Computed values

Al on Zn's site next to a vacancy of Zn in wurtzite ZnO (P63mc) (charge 0, spin 1/2, about C1 symmetry, nucleus: Zn with 4 O at 1.93 to 2.01 Å, 2.01 Å from the atom with the most spin) was studied in PBEsol on HSE06 geometries, where its eQV_zz/h (⁶⁷Zn) equals 9.11 MHz and its N↑ − N↓ in the atom's Voronoi cell equals 0.016 electrons. The etch step *TiCl + HCl(g) → *TiCl-Cl + H (on 1 O) (HCl splitting its H-Cl bond) on chlorinated rutile TiO2(110), with 2.6 terminal Cl and 2.6 bridging Cl per nm² (1.15 nm² cell) was studied in r2SCAN+rVV10 (remark: not checked against measurements; includes the strain of a crowded layer; other bonds change too; sensitive to the slab's thickness; the product isn't quite the equation's), where its energy of the product relative to the separated reactants equals -1.07 eV.